DFT results

LiRuGe [Cmcm] / DFT-r2SCAN / B$_0$ 134 GPa
ZrNbMn$_3$Si [P-3m1] / DFT-r2SCAN / crystallographic density D$_x$ 7.08 g/cc / energy above the lowest-energy combination of other phases 61 meV per atom / cohesive energy 4.76 eV/atom / N(E$_F$) 0.61 per eV per atom